Simulation summary

With HSE06 defect energies in mass action, we obtain for Al-doped 4H-SiC (N_Al = 10^18.6 cm⁻³, T_growth = 1600 °C, anion share = 1) (remark: in holes, at the solubility limit) a log10 doping limit (cm⁻³) of 18.28.
With HSE (25% exact exchange in Si, 33% in Ge) defect energies with mass action, we obtain for Si, doped with 10^20.4 cm⁻³ Ga, grown at 1200 °C (remark: in holes, at the solubility limit) a log10 doping limit (cm⁻³) of 20.06.
With our DFT code (r2SCAN), we obtain for WS2 grown in a hydrogen ambient (10^−3.5 bar, 1000 °C, anion share 0.75) with Nb at a doping level of 10^20.6 cm⁻³ and given a post-growth anneal at 425 °C (remark: hydrogen from H2 or its compound with the anion, whichever gives it the lower chemical potential; in holes, at the solubility limit) a log10 doping limit (cm⁻³) of 20.78.
With VASP (PBEsol), we obtain for a solid solution of 25 mol% AlAs in GaAs, Be-doped at a level of 10^18.8 cm⁻³, grown under hydrogen (10^−1 bar, 400 °C, anion share 1) and thermally annealed at 400 °C (remark: in holes, at the solubility limit) a log10 doping limit (cm⁻³) of 19.62.